DFT results

## trigonal PbGe₂Si₅ (space group P3m1, #156)
DFT-LDA results
density of states within about 0.2 eV of the Fermi level: 0.162 states/eV per atom
shear modulus (Hill average): 41.31 GPa
Young's modulus (Hill average): 105.2 GPa
elastic constant C11: 133.6 GPa
elastic constant C12: 59.60 GPa
elastic constant C13: 37.56 GPa